Simulation summary

formula & symmetry & functional & calculated electronic band gap [eV] \\
\hline
TaSnS4 & P-6m2 & PW91 & 0.00 \\